Calculated properties

Calculations on a suspended 1.07 nm diameter [110]-oriented nanowire of AuAl2 (Fm-3m, #225) (21 atoms per unit cell, composition Al14Au7) with r2SCAN (remark: partly reconstructed from the ideal cut) yield a mean change in bond length after relaxation, relative to the as-cut structure of -1.9 % and a maximum internuclear distance across the wire of 8.9 Å.

Calculations on a suspended 2.04 nm diameter [100]-oriented nanowire of Ta (Im-3m, #229) (60 atoms/cell) with r2SCAN yield a mean change in bond length after relaxation, relative to the as-cut structure of -1.2 % and a maximum internuclear distance across the wire of 19.5 Å.

Calculations on a suspended 0.74 nm diameter [2-1-10]-oriented nanowire of Re (P63/mmc, #194) (8 atoms/cell) with r2SCAN (remark: partly reconstructed from the ideal cut) yield a mean change in bond length after relaxation, relative to the as-cut structure of -1.1 % and a maximum internuclear distance across the wire of 5.9 Å.

With r2SCAN, we obtain for a free-standing 0.42 nm diameter [0001] nanowire of Ni2Al3 (P-3m1) (5 atoms per repeat, as Al3Ni2) (remark: magnetic here, unlike the bulk, perhaps spuriously) a mean change in bond length after relaxation, relative to the as-cut structure of -3.7 % and a maximum internuclear distance across the wire of 2.3 Å.